First-principles data

[r²SCAN] Co₂PtNiSi₄ (space group #38): enthalpy of formation = -0.40 eV atom⁻¹
[r²SCAN] RuAsSe (space group #4), (001)-plane biaxial strain: +3%, cell clamped out of plane: elastic strain energy = 33.77 meV/atom, mean in-plane stress (negative in compression) = 9.544 GPa